{"compound": "clean AlN(10-10) slab", "system": "C atom (bonded to H and 2 C; one of 3 alike) of adsorbed RuCp2 (with a ligand detached from its metal), 1.08 nm⁻² coverage", "method": "r2SCAN ΔSCF on r2SCAN+rVV10 geometries", "remark": "not checked against measurements; partly dissociated, with a bond stretched by over 18%", "core-level C 1s binding-energy shift (relative to C bonded to H, 2 C and Ru in gaseous RuCp2) [eV]": -0.45, "initial-state part of the C 1s shift (relative to C bonded to H, 2 C and Ru in gaseous RuCp2) [eV]": 0.92, "final-state (screening) part of the C 1s shift (relative to C bonded to H, 2 C and Ru in gaseous RuCp2) [eV]": -1.37}